Calculated properties

formula & symmetry & system & method & remark & result & experimental value \\
\hline
AlGaSb$_2$ & No. 160 & point defect V$_{Al}^{0}$ (site 2 of 2), 32-atom cell & HSE06 hybrid DFT & - & calculated maximum bandgap in the neighbourhood of the Fermi energy 0.789 eV; calculated energy of the lowest unoccupied state relative to the highest occupied state 0.000 eV & - \\
orthorhombic B$_2$Ru & - & point defect W$_{Ru}$, 1 in 8 & HSE06 hybrid DFT & - & substitution energy 0.09 eV & - \\
AgNi$_2$Sn & No. 40 & - & PET-OMat-S (machine-learned potential) & - & mean atomic volume 14.9 Å³/atom & - \\
BiN$_2$Sc$_4$Sn & No. 187 & - & r2SCAN+SOC & - & N(E) within ~0.4 eV of E$_F$ 0.437 states/eV per atom & - \\
CrW$_2$ & - & thin (101)-oriented layer, about 12 Å thick ({310} on the underlying cubic axes), with Mo for the outermost W & rMS-RPBEl & - & N(E) within ~0.2 eV of E$_F$ 0.700 states/eV per atom & - \\
BiGaLaSb & No. 4 & point defect P$_{Bi}$, 1 in 8 & PET-OMat-S (machine-learned potential) & - & substitution energy 0.06 eV & - \\
Ba$_2$MoO$_4$ & No. 139 & (001) surface plane, 20.2 Å film & DFT (PBEsol) & - & N(E) within ~0.2 eV of E$_F$ 0.423 states/eV per atom & - \\
Ga$_5$Mg & No. 12 & (110) surface plane, 14.7 Å film & HSE06 hybrid DFT & doubtful: it includes the strain energy of another functional's geometry & surface energy 0.53 J/m2 & - \\
Mg$_2$Pd & No. 140 & (101) surface plane, 10.5 Å film & r2SCAN+SOC & - & work function Φ 3.84 eV & - \\
GaNSr & No. 129 & (100) surface plane, 3.8 Å film & WC & doubtful: it includes the strain energy of another functional's geometry & surface energy 0.76 J/m2 & - \\
zinc-blende InAs & F-43m & Mo substituting for In, 1 in 16 & r2SCAN meta-GGA & - & calculated maximum bandgap in the neighbourhood of the Fermi energy 0.607 eV; calculated energy of the lowest unoccupied state relative to the highest occupied state 0.000 eV & undoped InAs (zinc blende, F-43m): band gap = 0.36 eV \\
MgBeCdSe3 & Cc & - & HSE06 hybrid DFT & - & calculated band gap 2.94 eV & - \\
MgYTl & P-62m & (10-10) surface, 6.5 Å film & DFT (PBEsol) & - & N(E) within ~0.2 eV of E$_F$ 1.113 states/eV per atom & - \\
La9ScSn2 & P4/mmm & neutral La interstitial, 24-atom cell, from the pure elements & DFT-LDA & doubtful: it includes the strain energy of another functional's geometry & defect formation energy 1.86 eV & - \\
AuV$_8$ & No. 139 & (110) surface plane, 18.8 Å film & HISS & doubtful: it includes the strain energy of another functional's geometry & surface energy 3.23 J/m2 & - \\
Ba$_3$O$_8$Sr & No. 69 & - & SevenNet-l3i5 (machine-learned potential) & - & ΔH$_f$ -1.83 eV per atom & - \\